RPBE//rev-vdW-DF2 gives HI adsorbed on the Si-terminated NiSi₂(111) surface pre-covered by 6.9 I nm⁻² (surface cell area 1.15 nm²) (remark: the same calculation in rev-vdW-DF2 missed its lab check on clean surfaces; an adsorbed state may be short-lived) an energy of adsorption (negative = exothermic) of 0.20 eV.

RPBE//rev-vdW-DF2 gives Rh(acac)(CO)₂ on the Rh(211) surface with a preadsorbed H coverage of 11.2 nm⁻² (1.78 nm² cell, acac: acetylacetonate) (remark: the same calculation in rev-vdW-DF2 missed its lab check on clean surfaces) an energy of adsorption (negative = exothermic) of -0.34 eV.

r²SCAN+rVV10 gives NH₂ adsorption on Si(100)-2×1 with a single Br on each atom of every dimer (coverage 0.85 × 10¹⁴ cm⁻², molecular state) (remark: not checked against measurements; at best metastable, as a reacted form is lower in r2SCAN+rVV10; a bond of the surface opens) an adsorption energy, defined as E(adsorbate/surface) − E(surface) − E(free adsorbate) of -1.49 eV.

optB88-vdW//rev-vdW-DF2 gives MoO₂Br₂* on Al-precovered Mo(321), 5.4 Al nm⁻² (surface cell area 1.11 nm²) (remark: the same calculation in rev-vdW-DF2 missed its lab check on clean surfaces; it may split as it lands) an energy of adsorption (negative = exothermic) of -5.54 eV.

RPBE//rev-vdW-DF2 predicts that the Al(CH₃)₃ adsorbate on the Al termination of Al₃Ti(110) with an existing CH₃ adlayer (8.6 CH₃ nm⁻²) (surface cell area 1.4 nm²) (remark: the same calculation in rev-vdW-DF2 missed its lab check on clean surfaces; the surface itself rearranges; the layer rearranges into a lower form than its reference; an adsorbed state may be short-lived; it may split as it lands; the layer has a lower arrangement that the search missed; the layer is metastable) has an energy of adsorption (negative = exothermic) of 0.14 eV.

optB88-vdW//rev-vdW-DF2 gives Ni(CH₂CHCH₂)₂ on Ni-terminated δ-Ni₂Si(100) (b < a < c setting) with 2.9 CH₂CHCH₂ nm⁻² preadsorbed (surface cell area 1.05 nm²) (remark: the same calculation in rev-vdW-DF2 missed its lab check on clean surfaces) an energy of adsorption (negative = exothermic) of -0.92 eV and an adsorption energy penalty vs. the clean surface (positive = weaker binding) of 2.01 eV.

RPBE//rev-vdW-DF2 gives IrH(CO)₄ on NH-precovered Ir(111) (5.8 NH/nm²) (surface cell area 1.03 nm²) (remark: the same calculation in rev-vdW-DF2 missed its lab check on clean surfaces; the layer rearranges into a higher form than its reference, and a lower one may exist; an adsorbed state may be short-lived) an energy of adsorption (negative = exothermic) of -0.71 eV.

RPBE//rev-vdW-DF2 predicts that Co(acac)3 adsorbed on Si-terminated CoSi2(111) precovered with 6.1 H per nm² (1.49 nm² cell, acac: acetylacetonate) (remark: the same calculation in rev-vdW-DF2 missed its lab check on clean surfaces) has an energy of adsorption (negative = exothermic) of 1.85 eV and an adsorption energy penalty vs. the clean surface (positive = weaker binding) of 0.32 eV.

HSE06-D3//r²SCAN+rVV10 predicts that pyridine adsorbed on Ge(111), with one H on each top Ge atom (coverage 0.80 × 10¹⁴ cm⁻², molecular state) (remark: not checked against measurements) has an adsorption energy, defined as E(adsorbate/surface) − E(surface) − E(free adsorbate) of -0.41 eV.

r²SCAN+rVV10 predicts that SiH3(NMe2) adsorbed on diamond(111), with one H on each top C atom (coverage 1.14 × 10¹⁴ cm⁻², molecular state) (remark: not checked against measurements) has an adsorption energy, defined as E(adsorbate/surface) − E(surface) − E(free adsorbate) of -0.41 eV.

ωB97M-V//r²SCAN+rVV10 gives MgCp2 adsorbed on bare monoclinic HfO2(001) (coverage 0.95 × 10¹⁴ cm⁻², molecular state) (remark: not checked against measurements; partly dissociated, with a bond stretched by over 18%; the surface is metastable, as it has a lower form; a bond of the surface opens) an adsorption energy, defined as E(adsorbate/surface) − E(surface) − E(free adsorbate) of -3.04 eV.

r²SCAN+rVV10//rev-vdW-DF2 predicts that SiCl₄ adsorbed on Si-terminated tetragonal WSi₂(112) precovered with 4.8 CH₃ per nm² (surface cell area 1.24 nm²) (remark: the same calculation in rev-vdW-DF2 missed its lab check on clean surfaces) has an energy of adsorption (negative = exothermic) of -0.27 eV and an adsorption energy penalty vs. the clean surface (positive = weaker binding) of 0.15 eV.

ωB97M-V//r²SCAN+rVV10 predicts that HBr on fluorinated MgO(111) carrying 13.1 bridge-bonded F per nm² (coverage 1.09 × 10¹⁴ cm⁻², molecular state) (remark: not checked against measurements) has an adsorption energy, defined as E(adsorbate/surface) − E(surface) − E(free adsorbate) of -0.13 eV.

optB88-vdW//rev-vdW-DF2 gives (CH₃)₃CNH₂ on CH₂CHCH₂-precovered Ru(0001) (2.9 CH₂CHCH₂/nm²) (surface cell area 1.02 nm²) (remark: the same calculation in rev-vdW-DF2 missed its lab check on clean surfaces) an energy of adsorption (negative = exothermic) of -1.05 eV and an adsorption energy penalty vs. the clean surface (positive = weaker binding) of 0.44 eV.

r²SCAN+rVV10//rev-vdW-DF2 predicts that Al(N(CH3)2)3 adsorbed on Al-terminated RuAl(100) precovered with 1.9 chd per nm² (1.61 nm² cell, chd: 1,3-cyclohexadiene) (remark: the same calculation in rev-vdW-DF2 missed its lab check on clean surfaces) has an energy of adsorption (negative = exothermic) of -1.41 eV and an adsorption energy penalty vs. the clean surface (positive = weaker binding) of 1.71 eV.

r²SCAN+rVV10//rev-vdW-DF2 gives NbI5 adsorbed on Si-terminated NbSi2(10-12) precovered with 3.3 N(CH3)2 per nm² (1.53 nm² cell) (remark: the same calculation in rev-vdW-DF2 missed its lab check on clean surfaces; the search may have missed a lower arrangement of the layer) an energy of adsorption (negative = exothermic) of -2.89 eV.